DFT results

amorphous Ge11As14Te27Se48 by r²SCAN+rVV10 (remark: a learned potential made the glass; its conductivities tend to be high) -> 300 K min. thermal conductivity (Cahill-Pohl) 0.23 W/mK, Cahill–Pohl κ_min in the high-temperature limit 0.24 W/mK, P-wave velocity VP 2.07 km s⁻¹, shear sound velocity 1.10 km s⁻¹
amorphous 41.8Ga2O3·58.2SnO2 by r²SCAN+rVV10 (remark: a learned potential made the glass) -> 300 K min. thermal conductivity (Cahill-Pohl) 1.0 W/mK, Cahill–Pohl κ_min in the high-temperature limit 1.2 W/mK, P-wave velocity VP 5.53 km s⁻¹, shear sound velocity 2.85 km s⁻¹